Simulation summary

formula, case, method, remark, built-in bias from the top-minus-bottom electron barrier difference at zero electric displacement [V]
short-circuited W(110)/Pca2_1-Hf0.5Zr0.5O2(001)/W(110) heterostructure, "8 cation planes thick, ordered alloy, bcc W strained to fit the film, abrupt single-domain model, polarization counted from cubic fluorite, with Sc in place of all the outermost cations and 1/2 O removed for each outermost cation at its top interface", PBEsol on r²SCAN+rVV10 geometries, "not checked against measurements; such voltages were far off in lab checks, mostly with the wrong sign", -0.10
short-circuited TiN(111)/Hf0.5Zr0.5O2(001)/TiN(111) capacitor with a polar Pca2_1 film and N-terminated electrodes, "8 cation planes thick, ordered alloy, rock-salt TiN strained to fit the film, abrupt single-domain model, polarization counted from cubic fluorite, with 1/2 O added and 1/2 H added for each outermost cation at its top interface", RPBE on r²SCAN+rVV10 geometries, "not checked against measurements; an electrode reconstructed; such voltages were far off in lab checks, mostly with the wrong sign", -0.34